At the PBE level, the (11-20) surface of TiHfCN (space group R3m) (4.7 Å film) (remark: doubtful: it includes the strain energy of another functional's geometry) shows a surface formation energy of 3.29 J/m^2.
According to PBE+D3, the (100) facet of tetragonal CaN<sub>2</sub> (calcium pernitride) (space group I4/mmm, no. 139) (film thickness 9.0 Å) has a surface formation energy of 0.85 J/m^2.
According to PBEsol, the (11-20) surface of NaTaN2 (space group R-3m) (9.3 Å film) has a surface formation energy of 1.56 J/m^2.
According to PET-OMat-S (machine-learned potential), the (11-20) facet of trigonal FeMo<sub>2</sub> (space group P-3m1, no. 164) (film thickness 6.5 Å) has a surface formation energy of 2.57 J/m^2.
At the PBEsol level, the (010) surface of Zn2HfSnO6 (space group P21/c) (10.7 Å film) shows a surface formation energy of 1.19 J/m^2.
According to PBEsol, the (010) surface of Ag2CuAl (space group Cm) (5.9 Å film) has a surface formation energy of 1.35 J/m^2.
According to PBE, the (100) surface of CoAl6 (space group C2/m) (4.3 Å film) has a surface formation energy of 1.21 J/m^2.
At the PBE level, the (110) facet of tetragonal V<sub>2</sub>CN (space group P4/mmm, no. 123) (film thickness 10.3 Å) shows a surface formation energy of 1.04 J/m^2.
At the PBE level, the (110) facet of tetragonal TaNbW<sub>3</sub> (space group I4mm, no. 107) (film thickness 9.1 Å) shows a surface formation energy of 2.89 J/m^2.
According to r2SCAN, the (11-20) surface of InGaS3 (space group R3c) (12.7 Å film) (remark: doubtful: the cells may differ in a second way, such as a distortion that only some of them made, so their differences needn't come from the stated change) has a surface formation energy of 0.12 J/m^2.
According to PET-OMAD-S (machine-learned potential), the (11-20) facet of WC-type molybdenum mononitride (film thickness 8.6 Å) has a surface formation energy of 2.08 J/m^2.
According to PBEsol, the (110) facet of full-Heusler Co<sub>2</sub>MnGa (film thickness 8.0 Å) has a surface formation energy of 2.49 J/m^2.
At the PET-OMAD-S (machine-learned potential) level, the (11-20) facet of hexagonal MoOs (space group P-6m2, no. 187) (film thickness 5.5 Å) shows a surface formation energy of 3.13 J/m^2.
According to MEAM (force field), the (001) facet of Al (aluminium) (film thickness 4.0 Å) has a surface formation energy of 0.85 J/m^2. Experimentally, Al (fcc, Fm-3m) has a mean surface energy of 1.169 J/m² (polycrystal, ultrasonic measurement).
According to PBEsol, the (11-20) facet of rhombohedral Zr<sub>2</sub>CN (space group R-3m, no. 166) (film thickness 6.5 Å) has a surface formation energy of 3.20 J/m^2.
According to r2SCAN, the (100) facet of orthorhombic Si<sub>2</sub>CGe (space group Pmn2<sub>1</sub>, no. 31) (film thickness 11.7 Å) (remark: doubtful: it includes the strain energy of another functional's geometry) has a surface formation energy of 0.53 J/m^2.
According to LDA, the (100) surface of α-cristobalite SiO2 (space group P41212) (10.2 Å film) (remark: doubtful: it includes the strain energy of another functional's geometry) has a surface formation energy of 2.09 J/m^2. As measured, SiO2 (amorphous) has a mean surface energy of 0.27 J/m² (surface enthalpy).
At the PBEsol level, the (001) facet of C11b niobium disilicide (film thickness 4.1 Å) shows a surface formation energy of 2.13 J/m^2.
According to PET-OMat-S+D3(BJ) (machine-learned potential), the (11-20) facet of rhombohedral HfZrNi<sub>2</sub>Sn<sub>2</sub> (space group R3m, no. 160) (film thickness 8.7 Å) has a surface formation energy of 2.27 J/m^2.
At the PBEsol level, the (0001) facet of 2H-metallic silver (film thickness 16.4 Å) shows a surface formation energy of 0.99 J/m^2. Experimentally, Ag (Fm-3m) has a mean surface energy of 1.13 J/m² (solid-vapor interface).
At the PBE level, the (10-10) facet of anti-NiAs-type niobium(III) nitride (film thickness 7.7 Å) (remark: doubtful: it includes the strain energy of another functional's geometry) shows a surface formation energy of 2.12 J/m^2.
According to MACE-MPA-0 (machine-learned potential), the (110) facet of tetragonal Ru<sub>3</sub>Ag (space group P4/mmm, no. 123) (film thickness 5.7 Å) has a surface formation energy of 2.11 J/m^2.
At the PBEsol level, the (0001) facet of α-scandium (film thickness 10.2 Å) shows a surface formation energy of 1.39 J/m^2.
At the PBEsol level, the (11-20) facet of rhombohedral Hf<sub>2</sub>CN (space group R-3m, no. 166) (film thickness 8.0 Å) shows a surface formation energy of 3.49 J/m^2.